At the DFT (PBE) level, Sc5InN6 (space group C2/m) shows a shortest interatomic distance of 2.206 Å. According to DFT (PBE), thortveitite-type magnesium diarsenate has a shortest interatomic distance of 1.705 Å. At the r2SCAN meta-GGA level, AlIn3Sc2N6 (space group C2/m) shows a shortest interatomic distance of 2.093 Å. According to DFT (PBEsol), Mg4ZnO5 (space group C2/m) has a shortest interatomic distance of 2.095 Å. At the DFT (PBE) level, W2NbSi6 (space group C2/m) shows a shortest interatomic distance of 2.634 Å. At the DFT (PBE) level, CdSnO3 (cadmium metastannate) (space group C2/m) shows a shortest interatomic distance of 2.023 Å. According to DFT (PBE), Ga2InAl2P3As2 (space group Cm) has a shortest interatomic distance of 2.384 Å. At the DFT (PBEsol) level, Ga3NPAs (space group Cm) shows a shortest interatomic distance of 1.955 Å. At the DFT (PBEsol) level, PdCoSi2 (space group P21) shows a shortest interatomic distance of 2.344 Å. According to DFT (PBE), BiRbO2 (space group C2/c) has a shortest interatomic distance of 2.106 Å. According to DFT (PBE), SnSi5C2 (space group Cm) has a shortest interatomic distance of 1.907 Å. At the DFT-LDA level, NiPdSi2 (space group P21/m) shows a shortest interatomic distance of 2.247 Å. At the DFT (PBEsol) level, ZnCu3Ce2 (space group Cm) shows a shortest interatomic distance of 2.487 Å. According to DFT (PBEsol), MoTiGe2Si2 (space group C2) has a shortest interatomic distance of 2.528 Å. At the DFT (PBE) level, RuCoNa2O4 (space group C2/m) shows a shortest interatomic distance of 2.041 Å. At the DFT (PBEsol) level, MgSiO3 (magnesium metasilicate) (space group C2/m) shows a shortest interatomic distance of 1.623 Å. According to DFT (PBEsol), Mo5W (space group P2/m) has a shortest interatomic distance of 2.707 Å. According to r2SCAN meta-GGA, Al2GaInN4 (space group Cm) has a shortest interatomic distance of 1.854 Å. According to DFT (PBEsol), Mn2SiGe (space group P21) has a shortest interatomic distance of 2.286 Å. At the DFT-LDA level, Mo2W3Nb2 (space group C2/m) shows a shortest interatomic distance of 2.703 Å. According to DFT (PBE), CuCo (space group C2/m) has a shortest interatomic distance of 2.435 Å. At the DFT (PBE) level, CuAu4 (space group C2/m) shows a shortest interatomic distance of 2.721 Å. At the DFT (PBE) level, Ge2BiSbTe5 (space group Cm) shows a shortest interatomic distance of 2.756 Å. At the DFT (PBE) level, Sn4CuAu3 (space group C2/m) shows a shortest interatomic distance of 2.647 Å.